With r²SCAN+rVV10, we obtain for the reaction O-Mn(EtCp)* + H2 → O-MnH* + EtCpH (co-reactant's ligand exchange; following O-H* + Mn(EtCp)2 → O-Mn(EtCp)* + EtCpH; the grafted Mn is bonded to one O and one OH of the surface) on hydroxylated (101) surface of α-cristobalite SiO2, 4.9 OH nm⁻², all single silanols (surface cell area 1.63 nm²) a length of the new Mn-H bond in the product of 1.68 Å.